{"compound": "PtSi", "space_group": "Pm-3m", "method": "revPBE", "remark": "doubtful: it includes the strain energy of another functional's geometry", "energy difference ΔE with respect to the Pnma phase [meV atom⁻¹]": 451.4}
{"compound": "Br3CsPb", "space_group": "I4/mcm, tetragonal", "method": "DFT-PBE", "remark": "doubtful: it includes the strain energy of another functional's geometry", "energy difference ΔE with respect to the Pnma phase [meV atom⁻¹]": 3.61}
{"compound": "cubic BaCl2", "space_group": "Fm-3m, cubic", "method": "RPBE+D3", "remark": "doubtful: it includes the strain energy of another functional's geometry", "energy difference ΔE with respect to the Pnma phase [meV atom⁻¹]": -9.37}
{"compound": "cubic GeS", "space_group": "Fm-3m, cubic", "method": "DFT-PBE", "remark": "doubtful: it includes the strain energy of another functional's geometry", "energy difference ΔE with respect to the Pnma phase [meV atom⁻¹]": 44.85}